Simulation summary

We ran LAK on r2SCAN geometries on a Ga atom (bonded to 5 O; 3.98 Å from the defect) at interstitial H (charge -1; as H on metal; nearest metals In at 1.8 Å, In at 2.9 Å, Zn at 3.3 Å, In at 3.4 Å and Zn at 3.5 Å) in amorphous InGaZnO4 of low density (5.24 g/cm³) (remark: such values missed their lab check; a learned potential made the glass; usually not the lowest form at this charge) and found that its quadrupole coupling C_Q of ⁷¹Ga is 9.4 MHz.